Simulation summary

Crystal & Symmetry & System & Functional & Strain energy [meV/atom] & Average of the two in-plane principal stresses (tension taken as positive) [GPa] \\
\hline
Mg₅S₃Se₂ & Cm, monoclinic & -2.4% equibiaxial strain in (001) & DFT-LDA & 5.458 & -1.564 \\